amorphous InGaZnO4, Ga atom (bonded to 5 O at 1.87 to 2.34 Å), quenched structure 5, no defects by r²SCAN (remark: such values missed their lab check; a learned potential made the glass) → ⁷¹Ga C_Q 23.4 MHz, electric-field-gradient (EFG) asymmetry η 0.27